- Mn<sub>2</sub>NiZn (110) surface [P4/mmm], 4.1 Å thick layer: PBEsol net magnetic moment μ 2.06 μ_B/atom
- BeO<sub>2</sub>Zn [I-42d], Bi-on-Zn substitution, 1 of 8 replaced: AM05 energy of substitution 4.84 eV